Computed values

| formula | space group | system | theory | remark | result |
|---|---|---|---|---|---|
| η-manganese(II) nitride | - | point defect As_Mn (5-fold site), 1 out of 24 | PBEsol+DMFT | - | largest long-lived d-shell local moment in the paramagnetic state 4.224 μ_B; largest unscreened (instantaneous) d-shell local moment 4.327 μ_B |
| orthorhombic Ti3Sn (010) | No. 63 | slab thickness = 10.4 Å | PBEsol+DMFT | - | largest long-lived d-shell local moment in the paramagnetic state 0.512 μ_B; largest unscreened (instantaneous) d-shell local moment 1.760 μ_B; quasiparticle mass enhancement 1.382 |
| orthorhombic MgScTiS4 | No. 74 | point defect F_S (next to 1 Mg, 1 Sc and 2 Ti), F doping level: 6.25% | PBEsol+DMFT | - | largest long-lived d-shell local moment in the paramagnetic state 1.029 μ_B; largest unscreened (instantaneous) d-shell local moment 1.681 μ_B |
| cubic LaCrF6 (001) | No. 225 | slab thickness = 4.2 Å | PBEsol+DMFT | - | largest long-lived d-shell local moment in the paramagnetic state 2.918 μ_B; largest unscreened (instantaneous) d-shell local moment 3.001 μ_B |
| tetragonal MoPtNi2 (100) | No. 119 | slab thickness = 5.4 Å | PBEsol+DMFT | - | largest long-lived d-shell local moment in the paramagnetic state 0.462 μ_B; largest unscreened (instantaneous) d-shell local moment 1.920 μ_B; quasiparticle mass enhancement 1.479 |
| Mn6GaGe | P-6m2 | Cr substituting for Mn (site 2 of 2), 1 in 18 | PBEsol+DMFT | - | largest long-lived d-shell local moment in the paramagnetic state 2.086 μ_B; largest unscreened (instantaneous) d-shell local moment 2.687 μ_B |
| Cu3Au-type Mn3Ge | - | - | PBEsol+DMFT | - | largest long-lived d-shell local moment in the paramagnetic state 2.817 μ_B; largest unscreened (instantaneous) d-shell local moment 3.189 μ_B |
| orthorhombic CrCoP (010) | No. 62 | slab thickness = 5.2 Å | PBEsol+DMFT | - | largest long-lived d-shell local moment in the paramagnetic state 3.459 μ_B; largest unscreened (instantaneous) d-shell local moment 3.704 μ_B |
| monoclinic NiTl2PbO6 | No. 5 | neutral point defect V_O (site 2 of 3), 30 atoms per supercell | PBEsol+DMFT | - | largest long-lived d-shell local moment in the paramagnetic state 1.821 μ_B; largest unscreened (instantaneous) d-shell local moment 1.887 μ_B |
| HfZr3V2N6 | P-1 | - | PBEsol+DMFT | - | largest long-lived d-shell local moment in the paramagnetic state 1.369 μ_B; largest unscreened (instantaneous) d-shell local moment 2.148 μ_B |
| orthorhombic VGa2O4 | No. 74 | - | PBEsol+DMFT | - | largest long-lived d-shell local moment in the paramagnetic state 2.897 μ_B; largest unscreened (instantaneous) d-shell local moment 2.983 μ_B |
| tetragonal BaPd2SnSb (100) | No. 129 | slab thickness = 4.7 Å | PBEsol+DMFT | - | largest long-lived d-shell local moment in the paramagnetic state 0.023 μ_B; largest unscreened (instantaneous) d-shell local moment 0.648 μ_B; quasiparticle mass enhancement 1.009 |
| FeSi-type ruthenium monosilicide | - | point defect Li_Si, 1 out of 16 | PBEsol+DMFT | - | largest long-lived d-shell local moment in the paramagnetic state 0.087 μ_B; largest unscreened (instantaneous) d-shell local moment 1.432 μ_B |
| orthorhombic Cr6Rh5Pt (001) | No. 71 | slab thickness = 5.6 Å | PBEsol+DMFT | - | largest long-lived d-shell local moment in the paramagnetic state 3.665 μ_B; largest unscreened (instantaneous) d-shell local moment 3.890 μ_B |
| tetragonal HfTi2Al4 (101) | No. 139 | slab thickness = 4.1 Å | PBEsol+DMFT | - | largest long-lived d-shell local moment in the paramagnetic state 0.683 μ_B; largest unscreened (instantaneous) d-shell local moment 1.760 μ_B; quasiparticle mass enhancement 1.633 |
| orthorhombic MoW2O8 | No. 38 | point defect N_O (site 2 of 6), N doping level: 6.25% | PBEsol+DMFT | - | largest long-lived d-shell local moment in the paramagnetic state 0.179 μ_B; largest unscreened (instantaneous) d-shell local moment 1.600 μ_B |
| CuSiO3 | Pmma | Cd substituting for Cu, 1 in 8 | PBEsol+DMFT | not the ground state | largest long-lived d-shell local moment in the paramagnetic state 0.861 μ_B; largest unscreened (instantaneous) d-shell local moment 0.939 μ_B |
| monoclinic Fe2Co3Pt4 | No. 12 | point defect Mn_Fe, Mn doping level: 25% | PBEsol+DMFT | - | largest long-lived d-shell local moment in the paramagnetic state 3.570 μ_B; largest unscreened (instantaneous) d-shell local moment 3.740 μ_B |
| rhombohedral Zr4V3Fe3W2 | No. 166 | - | PBEsol+DMFT | - | largest long-lived d-shell local moment in the paramagnetic state 0.854 μ_B; largest unscreened (instantaneous) d-shell local moment 2.001 μ_B; quasiparticle mass enhancement 1.588 |
| MnGaAl | P42/mmc | - | PBEsol+DMFT | - | largest long-lived d-shell local moment in the paramagnetic state 1.413 μ_B; largest unscreened (instantaneous) d-shell local moment 2.340 μ_B |
| cubic CaCu6O8 | No. 225 | - | PBEsol+DMFT | - | largest long-lived d-shell local moment in the paramagnetic state 0.379 μ_B; largest unscreened (instantaneous) d-shell local moment 0.881 μ_B |
| inverse Heusler Fe2CoSi | F-43m | (110) surface, 5.9 Å film | PBEsol+DMFT | - | largest long-lived d-shell local moment in the paramagnetic state 2.496 μ_B; largest unscreened (instantaneous) d-shell local moment 2.722 μ_B |
| Sc4MnAl3 | P4/mmm | - | PBEsol+DMFT | - | largest long-lived d-shell local moment in the paramagnetic state 3.136 μ_B; largest unscreened (instantaneous) d-shell local moment 3.393 μ_B |
| cubic Pd4Al7Co | No. 227 | long dopant–dopant distance | PBEsol+DMFT | - | largest long-lived d-shell local moment in the paramagnetic state 1.381 μ_B; largest unscreened (instantaneous) d-shell local moment 1.783 μ_B |
| tetragonal Rh4NiZnIn2 | No. 123 | point defect Hg_Zn, 1 out of 4 | PBEsol+DMFT | - | largest long-lived d-shell local moment in the paramagnetic state 0.783 μ_B; largest unscreened (instantaneous) d-shell local moment 1.154 μ_B |
| trigonal TiV2MoN4 | No. 156 | point defect W_Mo, 1 out of 4 | PBEsol+DMFT | - | largest long-lived d-shell local moment in the paramagnetic state 0.268 μ_B; largest unscreened (instantaneous) d-shell local moment 1.782 μ_B |
| cubic ScZrRuIr (110) | No. 216 | slab thickness = 4.5 Å | PBEsol+DMFT | - | largest long-lived d-shell local moment in the paramagnetic state 0.068 μ_B; largest unscreened (instantaneous) d-shell local moment 1.479 μ_B; quasiparticle mass enhancement 1.049 |
| cubic Ir7Ni | No. 225 | point defect Ru_Ir (next to 12 Ir), 1 out of 28 | PBEsol+DMFT | - | largest long-lived d-shell local moment in the paramagnetic state 0.336 μ_B; largest unscreened (instantaneous) d-shell local moment 1.559 μ_B |
| TiGa2 | I41/amd | - | PBEsol+DMFT | - | largest long-lived d-shell local moment in the paramagnetic state 0.086 μ_B; largest unscreened (instantaneous) d-shell local moment 1.637 μ_B; quasiparticle mass enhancement 1.143 |
| tetragonal FeIr2Rh (100) | No. 119 | slab thickness = 5.6 Å | PBEsol+DMFT | - | largest long-lived d-shell local moment in the paramagnetic state 2.717 μ_B; largest unscreened (instantaneous) d-shell local moment 2.904 μ_B |
| orthorhombic YFe6Ga6 | No. 71 | neutral point defect V_Ga (site 3 of 3), 26 atoms per supercell | PBEsol+DMFT | - | largest long-lived d-shell local moment in the paramagnetic state 1.544 μ_B; largest unscreened (instantaneous) d-shell local moment 2.214 μ_B |
| tetragonal MgVO2 | No. 141 | point defect Mo_V, 1 out of 8 | PBEsol+DMFT | - | largest long-lived d-shell local moment in the paramagnetic state 2.892 μ_B; largest unscreened (instantaneous) d-shell local moment 2.971 μ_B |